Computed values

1. (100) LiBSe2O8 surface (space group P-4): r2SCAN meta-GGA (remark: may be polar) surface formation energy 0.61 J m⁻²
2. Na4SnTe4 (space group P-421c): r2SCAN meta-GGA formation energy per atom -0.87 eV/atom
3. KCd2MnO4(OH)4 (space group P-1): r2SCAN meta-GGA volume 12.9 Å^3/atom
4. Lu2ZrO5 (space group P21/c): r2SCAN meta-GGA ρ 8.35 g/cm³, decomposition energy (negative if stable) 13 meV atom⁻¹, crystal binding energy relative to isolated atoms 7.39 eV/atom
5. Zn3Mo2N4 (space group R3m), spin polarisation off: r2SCAN meta-GGA formation energy per atom -0.36 eV/atom
6. AuInGa2O6 (space group I4/mcm): r2SCAN meta-GGA magnetic moment per atom 0.00 μB/atom
7. (111) Pd2CdPb surface (space group Fm-3m): r2SCAN+rVV10 surface formation energy 1.17 J m⁻²
8. SrMnO2(SO4) (space group P21/m): r2SCAN+U volume 12.9 Å^3/atom